Simulation summary

hcp rhenium, +1.6% axial strain in the [1-100] direction
functional: EAM (force field)
remark: without LO-TO splitting
highest Γ-point phonon frequency: 249 1/cm

TiSn3S4Se4 (space group C2/m)
functional: SevenNet-l3i5 (machine-learned potential)
remark: without LO-TO splitting
highest Γ-point phonon frequency: 287 1/cm